DFT results

When the Zn2HgS2Te (1 0 0) surface [Imm2] (4.0 Å film) is calculated with HISS+SOC (remark: doubtful: this k-mesh is coarse for a metal), the EA is 3.20 eV.
When a neutral As interstitial in As10Te3 [R-3m] (52-atom cell) is calculated with r2SCAN+D3(BJ), the density of states N(E) averaged over approximately EF ± 0.4 eV is 0.255 states/eV per atom.
When the neutral V_Sn defect (5-fold site) in Sn3InAu6 [Cmc21] (40-atom cell, from the pure elements) is calculated with PBEsol, the formation energy E_f is 1.19 eV.
When InGa5Se2S4 [Cm] is calculated with rVV10, the electron effective mass is 0.12 m₀.
We ran r2SCAN on the Se_Te defect in BiCa4Te2Br [I4/mmm] (1 in 10) and found that its substitution energy is -0.62 eV.
We ran optB88-vdW on the neutral Nb_Hf defect (site 4 of 4) in NbHf4CN4 [Cm] (30-atom cell, from the pure elements) (remark: doubtful: it includes the strain energy of another functional's geometry) and found that its formation energy E_f is 1.15 eV.
When a sheet of Sc2S3 [P-3m1] (1 layer) is calculated with HSE06+D3, the electron effective mass is 0.72 m₀.
When the neutral V_Zr defect (17-fold site) in Zr5Si3N [P-31m] (54-atom cell) is calculated with PBEsol, the density of states N(E) averaged over approximately EF ± 0.4 eV is 0.458 states/eV per atom.